Calculated properties

Crystal, Space group, Theory, Remark, ΔHf [eV per atom], measured
TaWSi4 (tantalum tungsten silicide), P4/mmm, MACE-MPA-0 (machine-learned potential), -, -0.38, -
NbSiC, P4/nmm, r2SCAN+SOC, -, -0.11, -
ZnTe (zinc telluride), R3m, r2SCAN, -, -0.57, "ZnTe (F-43m): formation enthalpy -28.1 kcal/mol, or -0.609 eV/atom (298 K)"
Zr3WN4 (zirconium tungsten nitride), Pm-3m, LAK, doubtful: it includes the strain energy of another functional's geometry, -1.26, -
GaAl2P2Sb, I-4m2, PBEsol, -, -0.30, -
WIrGe2, Fm-3m, r2SCAN, -, 0.25, -
rock-salt KF, -, LAK, -, -3.03, formation enthalpy -576.27 kJ/mol (298 K)
Hf3ZrNi4Sn4 intermetallic, P-43m, PBEsol, -, -0.71, -
SnWO4 (tin tungsten oxide), I41md, PBEsol, -, -1.77, SnWO4 (phase not stated): formation enthalpy -1163 kJ/mol (298 K)
W2CoB2 (tungsten cobalt boride), Immm, r2SCAN, -, -0.43, -
TlYSe2, I4/mcm, PET-OMAD-S (machine-learned potential), -, -1.15, -
Y4AsP3, Pm-3m, LDA, -, -1.69, -
Cs3KBr4 (cesium potassium bromide), Pm-3m, PET-OMAD-S (machine-learned potential), -, -1.86, -
HfTaC2 (hafnium tantalum carbide), P4/nmm, PBE, -, -0.83, -
TiWN2 (titanium tungsten nitride), P-6m2, PBE, -, -0.99, -
TaWN2 (tantalum tungsten nitride), Imm2, PBEsol, -, -0.83, -